DFT results

Crystal; Case; Method; Remark; Result
bare Mo(110); "reaction Ru(EtCp)2 → C14H17Ru* + H* (by C-H scission; Ru(EtCp)2 = bis(ethylcyclopentadienyl)ruthenium) at a full inhibitor layer of butanethiol (bound by BuSH → C4H9S* + ½ H2; 5.9 per nm²), less one molecule per cell,, 1.54 nm² cell, gas at 10 Pa"; transition-state theory on rev-vdW-DF2//r2SCAN+rVV10; "not checked against measurements; an unconfirmed saddle; assumes that the H is carried off; the inhibitors move aside, over an unknown barrier; with estimated vibrations"; "log10(r_net / s⁻¹) per site at 150 °C, competing reactions neglected -13.3; log10(r_net / s⁻¹) per site at 250 °C, competing reactions neglected -11.0; log10(r_net / s⁻¹) per site at 350 °C, competing reactions neglected -9.5"
gas-phase dissociation Hdmpd⁺ → CH3CCHC(CH2)CH3⁺ (rearranged) + CH3; parent molecule: 2,4-dimethyl-1,3-pentadiene; ωB97M-V//ωB97X-D3(BJ); not checked against measurements; reaction energy for dissociation at 0 K 2.06 eV
Ruddlesden-Popper Sr2ZrO4; stress-free, space group P42/ncm; r2SCAN+rVV10; not checked against measurements; "O weight at the valence band maximum (VBM) 0.94; Sr weight at the valence band maximum (VBM) 0.05; Zr-projected weight of the conduction band edge 0.83; Sr-projected weight of the conduction band edge 0.14"
Cl-exchanged β-Si₃N₄(0001) (initially 6.0 OH and 6.0 NH per nm², 4.0 OH per nm² replaced by Cl); reaction OH(surface) + 1/2 Cl2(g) → Cl(surface) + 1/2 O2(g) + 1/2 H2(g), 1.50 nm² cell; RPBE//r2SCAN+rVV10; "not checked against measurements; the starting surface has a lower form"; ΔE_r averaged over coverage from 0 to this value 1.70 eV
amorphous InGaZnO4 (cooled at 270 K/ps); "In atom (with a share of the trapped electrons; neighbours O at 2.12, 2.15, 2.30 and 2.31 Å; nearest metal Zn at 2.66 Å; 1.88 Å from the defect) at an O vacancy holding one H (charge -1; as H on metal; the missing O was bonded to 2 In, 1 Ga and 1 Zn; nearest metals In at 1.9 Å, Ga at 1.9 Å, Zn at 2.0 Å, In at 2.7 Å and Ga at 3.6 Å)"; LAK ΔSCF on r2SCAN geometries; "not checked against measurements; a learned potential made the glass; it may ionize in a larger cell; metals trap two of the electrons, and in HSE06 such forms are almost never as stable as charge +1; without the cell's charged background, about 0.2 eV higher per unit of positive charge"; In 3d chemical shift in binding energy, referenced to the average of all In sites in the defect-free film -0.76 eV
non-crystalline In-Ga oxide of metal composition In:Ga = 1:5; "O atom (bonded to 2 In and 2 Ga; 2.47 Å from the defect) at interstitial H (charge -1; as H on metal; nearest metals Ga at 1.6 Å, Ga at 2.0 Å, Ga at 2.4 Å, In at 3.1 Å and Ga at 3.2 Å)"; LAK on r2SCAN geometries; "such values missed their lab check; a learned potential made the glass; usually not the lowest form at this charge"; C_Q(¹⁷O) -2.67 MHz
outward diffusion of C at the Co/Si-terminated CoSi(100) surface; 1.3 C atoms/nm², from its most stable site up to 2.15 Å deep to that on the surface; r2SCAN+rVV10 + harmonic transition-state theory on rescaled rev-vdW-DF2 geometries and vibrations; "not checked against measurements; the slab may have a lower magnetic state; almost no barrier, so only a formal rate"; "common logarithm of the first-order rate constant (s⁻¹) at 200 °C 13.0; common logarithm of the first-order rate constant (s⁻¹) at 300 °C 13.0; common logarithm of the first-order rate constant (s⁻¹) at 400 °C 13.0"
gaseous IrO2I2; name: diiododioxoiridium; binary-encounter-Bethe (BEB) theory on Hartree-Fock orbitals with an ωB97M-V threshold; "not checked against measurements; its ionization threshold is unsure; Hartree-Fock's electronic state may differ from DFT's"; "Maxwellian electron-impact ionization rate coefficient at T_e = 2 eV 5.4e-16 m³/s; Maxwellian electron-impact ionization rate coefficient at T_e = 3 eV 4.2e-15 m³/s; Maxwellian electron-impact ionization rate coefficient at T_e = 5 eV 2.5e-14 m³/s; Maxwellian electron-impact ionization rate coefficient at T_e = 10 eV 1.2e-13 m³/s"
non-crystalline In-Zn oxide of metal composition In:Zn = 1:1; "O atom (of a hydroxyl; neighbours Zn at 1.96 Å (which has 4 O), Zn at 2.03 Å (5 O), Zn at 2.07 Å (5 O); H at 1.017 Å; 1.02 Å from the defect) at interstitial H (charge +1; as a hydroxyl; nearest metals Zn at 2.2 Å, Zn at 2.4 Å, Zn at 2.5 Å, In at 2.6 Å and In at 2.7 Å), 1 eV broadening, energy scale calibrated to ZnO's measured peak"; LAK with a full core hole on r2SCAN geometries; "such values missed their lab check; a learned potential made the glass; includes a lasting rearrangement of the glass"; "O K-edge XANES onset energy at σ = 0.25 Mb 533.57 eV; center of gravity of the O K-edge absorption from 528 to 548 eV 539.62 eV; photon energy of the 1st of 2 absorption maxima at the oxygen K edge 536.1 eV; O K-edge NEXAFS peak energy (2nd peak out of 2) 538.8 eV"
CF_ad → C_ad + F_ad on the (211) surface of Rh; -; harmonic transition-state theory on RPBE//rev-vdW-DF2; -; "200 °C forward rate constant, log10(k/s⁻¹) 3.9; 300 °C forward rate constant, log10(k/s⁻¹) 5.5; 400 °C forward rate constant, log10(k/s⁻¹) 6.7; log10 of the reverse rate constant in s⁻¹ at 300 °C, per site at unit coverages 1.0"
H_i in a-In-Ga-Zn-O (In:Ga:Zn = 1:1:2); mean over 3 sites with 3 Zn around the hydroxyl's O; DFT-HSE06; "a learned potential made the glass; not checked against measurements"; lowest barrier for a single proton hop to another O in the +1 charge state 0.65 eV
bare (111) face of copper; "tetraisopropoxohafnium adsorbed on a full inhibitor layer of acetylacetone (enol) (bound by Hacac → C5H7O2* + ½ H2; 2.7 per nm²), less one molecule per cell,, 1.48 nm² cell, gas at 10 Pa"; transition-state theory on r2SCAN+rVV10; "not checked against measurements; with estimated vibrations"; log10 θ_mol,eq (fractional, non-reactive) at 250 °C -6.3